Simulation summary

crystal & case & functional & remark & result \\
\hline
rearranged form of bare monoclinic HfO2(001), then modified (added HCl: 8.5 per nm²) & recoil ejection of HCl from the surface, kick along the outward normal to the group HCl as a whole, which has no covalent bonds to the surface and whose Cl is outermost, 1.06 nm² cell at 0 K, one trajectory after a recoil of 0.1816 eV & r2SCAN molecular dynamics & - & maximum slab-atom displacement d$_{max}$ as the HCl clears the surface 0.10 Å \\
AlN(0001) with 3/4 ML OH and 1/4 ML H$_{2}$O on the Al top layer & recoil ejection of Al(OH) from the surface, Al(OH) with 3 Al-N bonds to the surface given 12.62 eV of translational energy straight out along the normal, its Al starting 2.28 Å under the highest atom, single run in a 1.00 nm² cell at 0 K & r2SCAN molecular dynamics & may be off, as the trajectory didn't conserve energy well & maximum slab-atom displacement d$_{max}$ as the Al(OH) clears the surface 0.54 Å \\